DFT results

Task: estimate the r²SCAN result for CaRhPtGa2 (100) (P4/nmm) (8.5 Å film).
Answer: average nearest-neighbor distance 2.569 Å, slab thickness between the outermost nuclei 6.649 Å and minimum interatomic distance 2.406 Å

Q: What does GGA-PBEsol give for Pt8Sn (001) (I4/mmm) (7.9 Å film)?
A: The D(E) averaged from about 0.2 eV below to about 0.2 eV above EF is 1.023 states/eV per atom.

Task: estimate the r²SCAN result for Fe2Ni (001) (Pnma) (11.3 Å film).
Answer: magnetic moment 2.15 μ_B/atom

Task: estimate the LDA result for Ag substituting for Zn in Sc4Ir2PdZn (R-3m) (1 in 4) (remark: doubtful: it includes the strain energy of another functional's geometry).
Answer: substitution energy E_sub 0.15 eV

Q: What does rVV10 give for a sheet of W2Se3Te (P2/m) (1 layer)?
A: The cleavage energy is 0.46 J/m2.

Q: What does r²SCAN give for a substitutional P impurity at the C site (PC) in Nb4AuSiC2 (P-6m2) (1 in 8)?
A: The lattice parameter a is 3.268 Å, the lattice parameter c is 12.86 Å, the doped-site bond distance d_avg, averaged over the 6 nearest neighbours is 2.363 Å and the atomic volume change ΔΩ/Ω0 is 2.520 %.

Q: What does r²SCAN give for the (0001) surface of rhombohedral Ni3Se2 (R32) (9.5 Å film)?
A: The surface energy σ is 1.31 J/m2.

Task: estimate the r²SCAN result for Fe2PdNi2 (100) (P4/mbm) (6.7 Å film).
Answer: magnetic moment 1.61 μ_B/atom